Simulation summary

Within r²SCAN, an AuPt2Fe(11-20) slab [R-3m, No. 166] (4.1 Å film) is found to have a magnetic moment per atom of 1.1 Bohr magnetons per atom. A freestanding sheet of PtSn4S10 [C2/m, No. 12] (2 layers) was studied in HSE06+D3(BJ), where its electron affinity (EA) equals 4.6 eV.